cubic Al2Pd (Fm-3m); MEAM (force field); lowest ω_opt(Γ) (< 0 if imaginary) 223.2 cm-1
tetragonal CsCl2 (I4/mmm); HSE06 hybrid DFT; calculated bandgap energy 3.43 eV
trigonal MoW2TaP4 (P3m1); PET-OMAD-S (machine-learned potential) (remark: without LO-TO splitting); maximum zone-center phonon frequency (no LO-TO splitting) 439 cm-1
W4VC5 (P-6m2); PET-OMat-S (machine-learned potential) (remark: without LO-TO splitting); maximum zone-center phonon frequency (no LO-TO splitting) 743 cm-1
tetragonal NiCs2F5 (P4/mmm), -1.2% uniaxial strain along [001]; PET-OMat-S (machine-learned potential); cell volume per atom 21.7 A^3/atom
tetragonal Ga3CuSb2Te2 (P-4m2), on the lattice of CuGa3As2Te2; r2SCAN meta-GGA; calculated E_g (direct) 0.650 eV
W2AlC (P63/mmc), -2.25% biaxial strain in the (10-10) plane, other dimensions held; HSE06 hybrid DFT; mean density of states in a window of roughly ±0.2 eV centred on E_F 0.370 states/eV per atom; strain energy per atom 24.97 meV per atom; half-trace of the in-plane stress tensor (compression negative) -14.51 GPa
monoclinic cadmium metavanadate (C2/m), on the lattice of ZnV2O6; DFT (PBEsol); mean clamped-ion dielectric constant 4.899; directionally averaged long-wavelength refractive index 2.213
rhombohedral SbGaF6 (R-3), on the lattice of SbAlF6; HSE06 hybrid DFT (remark: without LO-TO splitting); maximum zone-center phonon frequency (no LO-TO splitting) 595 cm-1
monoclinic BiYNa2O4 (P2/m), at 5 GPa; r2SCAN meta-GGA; unit-cell edge length a 5.723 Å; lattice parameter b 3.407 Å; c 5.943 Å; crystallographic density D_x 6.222 g cm⁻³; average nearest-neighbor distance 2.332 Å; minimum distance from Bi to its nearest neighbors 2.368 Å
C54 titanium digermanide, +1% biaxial strain in the (001) plane; r2SCAN meta-GGA (remark: without LO-TO splitting); maximum zone-center phonon frequency (no LO-TO splitting) 311 cm-1
MoP2 (C2/m); AM05 (remark: doubtful: it includes the strain energy of another functional's geometry); heat of formation -0.61 eV per atom
tetragonal TiNb3Ta4 (P4/mmm); DFT-LDA (remark: doubtful: it includes the strain energy of another functional's geometry); heat of formation 0.05 eV per atom
rhombohedral SnPbSc2O6 (R3), +3% biaxial strain in the (0001) plane; SevenNet-l3i5 (machine-learned potential); cell volume per atom 13.9 A^3/atom
tetragonal Bi2Ca2Ba3O2 (P-4m2), on the lattice of Sr3Ca2Bi2O2; DFT (PBEsol) (remark: without LO-TO splitting); maximum zone-center phonon frequency (no LO-TO splitting) 384 cm-1
InAl2P2Sb (Cm), -1.2% uniaxial strain along [100]; r2SCAN meta-GGA (remark: without LO-TO splitting); maximum zone-center phonon frequency (no LO-TO splitting) 443 cm-1